Calculated properties

crystal  space group  functional  result
LaBiO2Te  C2/m  r2SCAN+rVV10  lowest optical phonon frequency at Γ 46 cm^-1; frequency of the highest optical mode at the Γ point (LO–TO splitting included) 506 cm^-1; mean infrared-active phonon frequency 60 cm^-1
La2Lu3Pd2Ag2  I4/mmm  PBEsol  lowest optical phonon frequency at Γ 31 cm^-1; frequency of the highest optical mode at q = 0 neglecting LO–TO splitting 134 cm^-1; frequency of La vibrating in phase with its periodic images 67 cm^-1
LaBi3S6  P2_1/c  r2SCAN+rVV10  lowest optical phonon frequency at Γ 31 cm^-1; frequency of the highest optical mode at the Γ point (LO–TO splitting included) 307 cm^-1; mean infrared-active phonon frequency 88 cm^-1
ThNF  R-3m  r2SCAN+rVV10  lowest optical phonon frequency at Γ 100 cm^-1; frequency of the highest optical mode at the Γ point (LO–TO splitting included) 634 cm^-1; minimum eigenvalue of the static dielectric tensor 15.31
ThGeS  P4/nmm  r2SCAN  lowest optical phonon frequency at Γ -85 cm^-1; frequency of the highest optical mode at q = 0 neglecting LO–TO splitting 268 cm^-1
ZnSb2O3Cl2  R32  r2SCAN+D4  lowest optical phonon frequency at Γ 74 cm^-1; frequency of the highest optical mode at the Γ point (LO–TO splitting included) 754 cm^-1; minimum eigenvalue of the static dielectric tensor 5.76
MgCdSi2As4  Pc  r2SCAN+rVV10  lowest optical phonon frequency at Γ 47 cm^-1; frequency of the highest optical mode at the Γ point (LO–TO splitting included) 423 cm^-1
TlSbS2  C2/c  r2SCAN+rVV10  lowest optical phonon frequency at Γ 21 cm^-1; frequency of the highest optical mode at the Γ point (LO–TO splitting included) 339 cm^-1
YRh2Zn3  Pma2  PBEsol  lowest optical phonon frequency at Γ 30 cm^-1; frequency of the highest optical mode at q = 0 neglecting LO–TO splitting 287 cm^-1; frequency of Y vibrating in phase with its periodic images 108 cm^-1
ZrGeTe4  Cmc2_1  r2SCAN+rVV10  lowest optical phonon frequency at Γ 42 cm^-1; frequency of the highest optical mode at the Γ point (LO–TO splitting included) 240 cm^-1
In2NbS2  R3m  r2SCAN+rVV10  lowest optical phonon frequency at Γ 21 cm^-1; frequency of the highest optical mode at q = 0 neglecting LO–TO splitting 438 cm^-1
Rb2KZn2F7  I4/mmm  r2SCAN+rVV10  lowest optical phonon frequency at Γ 52 cm^-1; frequency of the highest optical mode at the Γ point (LO–TO splitting included) 493 cm^-1